{"formula": "Hf3Zr2N4", "sg": "C2/m", "case": "(110) surface, 9.0 Å film", "xc": "DFT (PBEsol)", "average DOS within approximately ±0.2 eV of the Fermi level [states/eV per atom]": 0.529}
{"formula": "Zr3Nb2N5", "sg": "C2/m", "case": "(110) surface, 12.0 Å film", "xc": "r²SCAN+SOC", "average DOS within approximately ±0.2 eV of the Fermi level [states/eV per atom]": 0.325}
{"formula": "H2 O6 P2 Zr1", "case": "substitutional F on the O site (F_O) in a sheet, site fraction 1/18", "xc": "DFT-LDA", "remark": "doubtful: the moment doesn't fit the electron count, so bands are partly filled on this k-mesh", "cell spin magnetic moment [μ_B]": 0.892, "largest on-site spin moment [μ_B]": 0.445}
{"formula": "orthorhombic In3 Ir2 Ti1 Zr2", "sg": "Amm2, #38", "xc": "MACE-MPA-0 (machine-learned potential)", "lowest Γ-point phonon frequency excluding acoustic modes (imaginary reported as negative) [1/cm]": 64.21}
{"formula": "Cl2 O4 Sr1", "case": "neutral O monovacancy (V_O) in a sheet, calculated in a cell of 28 atoms", "xc": "hybrid DFT (HSE06)", "remark": "doubtful", "E_vac − E_CBM [eV]": 1.5}
{"formula": "orthorhombic C3 Si2 Ta1(010) surface", "sg": "Cmc2_1, #36", "case": "film thickness 8.5 Å", "xc": "hybrid DFT (HSE06)", "average DOS within approximately ±0.2 eV of the Fermi level [states/eV per atom]": 0.325}
{"formula": "trigonal Ni1 Sn1 Y1", "sg": "P31m, #157", "case": "neutral antisite Sn on the Ni sublattice (Sn_Ni) (next to 6 Sn and 3 Y), calculated in a cell of 27 atoms", "xc": "DFT (r2SCAN)", "average DOS within approximately ±0.4 eV of the Fermi level [states/eV per atom]": 0.379}
{"formula": "In2Sn7", "sg": "P-31m", "case": "(10-11) surface, 8.5 Å film", "xc": "hybrid DFT (HSE06)", "calculated bandgap [eV]": 0.0}